{"formula": "CoAg3Cu2", "sg": "P3m1", "xc": "DFT (r2SCAN)", "D(E) averaged from about 0.2 eV below to about 0.2 eV above E_F [states/eV per atom]": 0.410, "spin polarisation of the electronic states near the Fermi level [%]": -35.49, "largest single-site spin moment (m_max) [μB]": 2.084}
{"formula": "Sr4Cu2Al3", "sg": "C2/m", "xc": "PET-OMat-S (machine-learned potential)", "remark": "without LO-TO splitting", "highest phonon wavenumber at q = 0 (without LO–TO splitting) [cm^-1]": 288}